Calculated properties

Formula & Space group & Theory & Remark & Magnetization M [μB/atom] \\
\hline
Tl2Mn(H2P2O7)2·2H2O & P-1 & r2SCAN+U & the magnetic order is undecided & 0.16 \\
GeH$_{2}$Br$_{2}$ (dibromogermane) & No. 4 & r2SCAN+D4 & - & 0.00 \\
cesium mercury iodide CsHg$_{2}$I$_{5}$ & No. 146 & r2SCAN+rVV10 & - & 0.00 \\
MgCl$_{2}$ (anhydrous magnesium chloride) & No. 60 & vdW-DF-cx & - & 0.00 \\
Ti$_{3}$Te$_{2}$S$_{2}$Cl$_{4}$ & No. 10 & HSEsol & - & 0.00 \\
gadolinium iridium boride GdIr$_{5}$B$_{3}$ & No. 6 & r²SCAN & - & 0.00 \\
NbVP$_{2}$S$_{6}$ & No. 5 & r2SCAN+rVV10 & - & 0.00 \\
KFe(CO3)2 & R-3 & r²SCAN & - & 0.00 \\
barium hafnium molybdenum oxide Ba$_{2}$HfMoO$_{6}$ & No. 123 & r2SCAN+U & the magnetic order is undecided & 0.00 \\
VN & P63/mmc & PBE & - & 0.00 \\
GeCl$_{2}$ (germanous chloride) & No. 171 & rev-vdW-DF2 & - & 0.00 \\
CuHg2AsSe4 & Cm & r2SCAN+rVV10 & - & 0.00 \\
Sc-Ni-Al compound ScNi$_{4}$Al & No. 123 & r²SCAN & - & 0.00 \\
Ba2FeRuO6 & R3m & r²SCAN & - & 0.00 \\
Ca3Mn2ZnP4 & P3m1 & r2SCAN+rVV10 & - & 0.00 \\
sodium manganese silicide NaMnSi & No. 129 & r²SCAN & the magnetic order is undecided & 0.00 \\
Li$_{4}$SiO$_{3}$(O$_{2}$) & No. 11 & r²SCAN & - & 0.00 \\
Cs2PdBr2Cl3 & P4/mmm & HSEsol & - & 0.00 \\
Rh-Pd-Pt compound RhPd$_{4}$Pt$_{3}$ & No. 166 & PBE & - & 0.00 \\
Nb-Mo-Al compound NbMo$_{2}$Al & No. 131 & r²SCAN & - & 0.00 \\
Mn2VO6 & P21 & r2SCAN+U & the magnetic order is undecided & 0.78 \\
RbBi & P212121 & HSE06+D3 & - & 0.00 \\
hexagonal lanthanum(III) oxide & - & BEEF-vdW & - & 0.00 \\
monoclinic rubidium tantalate & No. 12 & PBE & - & 0.00 \\